Simulation summary

With HSE06 on r2SCAN geometries, we obtain for a Zn atom (bonded to 4 O at 1.93 to 2.00 Å) in amorphous InGaZnO4 of low density (4.75 g/cm³) (defect-free, quenched sample 1) (remark: such values missed their lab check; a learned potential made the glass) a nuclear quadrupole coupling constant C_Q of ⁶⁷Zn of 35.2 MHz.
With HSE06 on r2SCAN geometries, we obtain for a Zn atom (bonded to 4 O at 1.96 to 2.00 Å) in In-Zn-O in the amorphous phase (In:Zn at. ratio 1:3) (defect-free, melt-quenched sample 4) (remark: such values missed their lab check; a learned potential made the glass) a nuclear quadrupole coupling constant C_Q of ⁶⁷Zn of -13.5 MHz.